Crystal	System	Method	Remark	Energy relative to 0.875 perovskite KTaO3 + 0.125 perovskite KNbO3 [meV per formula unit]
KTaO3 (perovskite, 8 f.u. cell, 1 Nb in place of Ta)	stress-free	LDA	not checked against measurements	1.6